Computed values

Calculations on a C atom (bonded to 3 H and B; one of 3 alike) of intact adsorbed BMe3 on hydroxylated α-Al2O3(0001), with 15.3 bridging OH per nm² (coverage 0.73 per nm²) with r²SCAN ΔSCF on r²SCAN+rVV10 geometries (remark: not checked against measurements) yield a core-level C 1s binding-energy shift (relative to C bonded to 3 H and B in gaseous BMe3) of -1.98 eV, an initial-state part of the C 1s shift (relative to C bonded to 3 H and B in gaseous BMe3) of -0.86 eV and a final-state (screening) part of the C 1s shift (relative to C bonded to 3 H and B in gaseous BMe3) of -1.12 eV.

With detailed balance with unit sticking on r²SCAN+rVV10//rev-vdW-DF2, we obtain for Al(N(CH₃)₂)2(acac)/CoAl(110) (Al/Co-terminated) (acac: acetylacetonate) (remark: the same calculation in rev-vdW-DF2 missed its lab check on binding energies; the slab's lower magnetic state isn't used) a log10 of the desorption rate constant in s⁻¹ at 200 °C of -9.1, a log10 of the desorption rate constant in s⁻¹ at 300 °C of -3.5 and a log10 of the desorption rate constant in s⁻¹ at 400 °C of 0.3.

With HSE06 on r²SCAN+rVV10 geometries, we obtain for wurtzite GaN co-doped with Zn (16.7% of cation sites) and Ta (8.33% of cation sites) (relaxed lattice parameters and positions (zero stress), one Ga₃₆Zn₈Ta₄N₄₈ SQS, no configurational averaging) (remark: this method missed its lab check) a calculated E_gap (counting any defect levels) of 2.59 eV.

With DFT (r2SCAN), we obtain for a free-standing 0.23 nm thick (110) film of Ta in Im-3m (1 atomic layer, 300 K, current along [1-1-1]) (remark: not checked against measurements) a Sharvin conductance per unit width of 6.92 G₀/nm, a ballistic conductance per unit cross-sectional area of 2.29 ×10¹⁵ S/m², a Sharvin conductance per unit area relative to the bulk value of 1.34 and an electrical conductivity normalized to the bulk value for the same constant relaxation time of 1.41.

Calculations on an H atom (neighbours Ga at 1.60 Å (which has 3 O), In at 2.21 Å (5 O); nearest O at 2.56 and 2.66 Å) at an O vacancy holding one H (charge -1; as H on metal; the missing O was bonded to 1 In, 1 Ga and 1 Zn; nearest metals Ga at 2.0 Å, In at 2.1 Å, Zn at 2.4 Å, In at 3.2 Å and Zn at 3.5 Å) in amorphous mixed oxide of indium, gallium and zinc in the atomic proportions 1:1:4 with DFT (r2SCAN) (remark: such values missed their lab check, which had only other elements; a learned potential made the glass; it may ionize in a larger cell; metals trap two of the electrons, and in HSE06 such forms are almost never as stable as charge +1) yield a ²H quadrupole coupling constant C_Q of 0.061 MHz and an EFG asymmetry parameter η of 0.32.

With CCSD(T)//ωB97X-D3(BJ), we obtain for the gas-phase dissociative electron attachment e⁻ + SiH2(OiPr) → SiH2⁻ + OiPr (remark: not checked against measurements) a 0 K thermochemical threshold energy of 2.74 eV.

With ωB97M-V/SMD//B3LYP-D4, we obtain for the second transition state in the aqueous cleavage of the Si-O bond of Si(OH)2-O in the ring Si(OH)2O(SiH2O) (a cluster model of strained SiO2) by F⁻ (3 further explicit waters, etchant at 1 mol/L, associative path; at this point: Si-O breaks) a WBI of the Si–O bond to the leaving group of 0.27, an intrinsic atomic orbital partial charge on the central silicon atom of 1.92 e and an IAO partial charge of the leaving oxygen atom of -1.07 e.

With ωB97M-V//ωB97X-D3(BJ), we obtain for gaseous NbBr2 (name: niobium dibromide) a spin multiplicity of the ground state of 4.

Calculations on the gas-phase dissociation GaMe2(SMe) → GaMe(SMe) + CH3 with r²SCAN-D4//ωB97X-D3(BJ) (remark: not checked against measurements) yield a bond cleavage energy at 0 K of 2.92 eV.

With transition-state theory on RPBE//r²SCAN+rVV10, we obtain for the reaction CBr4(g) → CBr3* + Br* (dissociative adsorption; CBr3 goes to the P atom and Br to the In atom) at two top atoms that surface each other across a trough (bare In and bare P) on clean InP(110) (1.47 nm² cell) (remark: r2SCAN+rVV10 missed its lab check on barriers; its electronic state is in doubt) a lg(r/s⁻¹) per free surface site, gas → TS, 1 Torr, 400 °C of -6.0, a lg(r/s⁻¹) per free surface site, gas → TS, 1 Torr, 550 °C of -4.5 and a lg(r/s⁻¹) per free surface site, gas → TS, 1 Torr, 700 °C of -3.3.

Calculations on the reaction [C2H3O2]* + Ru(dmbd)(CO)3 → [C2H3O2]Ru(dmbd)(CO)2* + CO (Ru(dmbd)(CO)3 = tricarbonyl(2,3-dimethylbutadiene)ruthenium) at a full inhibitor layer of acetic acid (bound by AcOH + NH2* → C2H3O2* + NH3; 4.3 per nm²) on amorphous Si₃N₄ film surface with NH₂ and NH site densities of 4.3 and 4.3 nm⁻², respectively (slab cell with a surface area of 1.16 nm²) with r²SCAN+rVV10 (remark: not checked against measurements; from a constrained structure, not a true saddle; its edge-sharing tetrahedra may be unusually reactive; one patch of a glass that a learned potential made; the slab has a lower form; the true top may be higher) yield a saddle-point energy relative to the isolated reactants of 1.23 eV and a surface reaction barrier starting from the adsorbed state of 1.96 eV.

Calculations on HfCl4 adsorbed on a full inhibitor layer of pivalic acid (bound by tBuCOOH → C5H9O2* + ½ H2; 3.4 per nm²), less one molecule per cell, on clean Cu(111) (slab cell with a surface area of 1.48 nm²) with optB88-vdW//r²SCAN+rVV10 (remark: not checked against measurements; the inhibitors move aside, over an unknown barrier) yield an energy of molecular adsorption, with negative values meaning bound of -1.97 eV.